First-principles data

At the PBEsol level, Al7InP8 in P-3m1 shows a formation energy from the elements of -0.32 eV per atom.

At the r2SCAN level, In substituting for Cd (site 1 of 2) in Cd3HgSe2Te2 in Amm2 (16.7% In) shows a unit-cell parameter a of 4.544 Å, a lattice constant b of 9.036 Å, a unit-cell parameter c of 12.75 Å, a mean distance between the dopant and its 4 nearest neighbours of 2.785 Å and a lattice volume change on a per-atom basis of 2.034 %.

At the mBEEF level, the Hf$_2$BN (001) surface in Cmcm, orthorhombic (9.5 Å thick layer) shows a work function of 3.58 eV.

According to EAM (force field), the Pt$_3$Ag$_2$ (10$\bar{1}$1) surface in R$\bar{3}$m, rhombohedral (9.6 Å thick layer) has a surface formation energy of 1.84 J m-2.

According to rVV10, a neutral Ru vacancy (V_Ru) in RuCl2Br in Cc (32-atom simulation cell) has a near-Fermi-level density of states (DOS, window half-width ≈ 0.4 eV) of 0.806 states/eV per atom.

At the PBEsol level, the Rh$_3$Sn (10$\bar{1}$0) surface in P6$_3$/mmc, hexagonal (4.8 Å thick layer) shows a near-Fermi-level density of states (DOS, window half-width ≈ 0.2 eV) of 1.307 states/eV per atom.

According to PBEsol, FeRh$_2$Al$_8$ in Immm, orthorhombic (remark: not the ground state) has a bulk modulus of 139 GPa.

According to HSE03, Cd$_3$Hg$_2$S$_2$Te$_3$ in Cm, monoclinic has a computed energy gap of 0.42 eV.

According to r2SCAN, a substitutional Ti impurity at the Zr site (TiZr) in Zr$_2$ZnGa$_3$ in R$\bar{3}$m, rhombohedral (sublattice concentration 1/8) has an energy of substitution of 0.63 eV.

At the vdW-DF-cx level, a substitutional Bi impurity at the Te site (BiTe) in Hf$_3$S$_3$Se$_2$Te in P3m1, trigonal (sublattice concentration 1/4) shows a near-Fermi-level density of states (DOS, window half-width ≈ 0.4 eV) of 0.211 states/eV per atom.

At the HSE06 level, a substitutional As impurity at the O site (AsO) (site 1 of 4) in zinc orthosilicate-V (sublattice concentration 1/16) shows a unit-cell parameter a of 5.679 Å, a lattice constant b of 11.95 Å, a unit-cell parameter c of 8.853 Å, a mean distance between the dopant and its 2 nearest neighbours of 2.229 Å and a lattice volume change on a per-atom basis of 7.972 %.

At the r2SCAN level, the Fe$_3$CoNi (11$\bar{2}$0) surface in R3m, rhombohedral (6.1 Å thick layer) (remark: not the ground state) shows a near-Fermi-level density of states (DOS, window half-width ≈ 0.2 eV) of 0.749 states/eV per atom, a spin polarization near the Fermi level of -56.78 % and a maximum local spin moment of 3.171 Bohr magnetons.

At the MACE-MPA-0 (machine-learned potential) level, Ga$_2$Al$_3$BSb$_2$As$_4$ in Cm, monoclinic shows a formation energy from the elements of -0.14 eV per atom.

At the HSE06 level, Zr$_4$Nb$_4$Ni in I4/mmm, tetragonal shows a near-Fermi-level density of states (DOS, window half-width ≈ 0.4 eV) of 0.943 states/eV per atom.

According to PBEsol, the Li$_4$SrAs$_2$ (11$\bar{2}$0) surface in R$\bar{3}$m, rhombohedral (6.6 Å thick layer) has a surface formation energy of 0.89 J m-2.

At the r2SCAN level, the Hf$_2$PdCu$_2$ (100) surface in P4/mbm, tetragonal (10.2 Å thick layer) shows a surface formation energy of 2.00 J m-2.